Calculated properties

TiNb4Mo intermetallic [No. 216] by HSE06 (remark: without LO-TO splitting) -> highest zone-center phonon 357 cm-1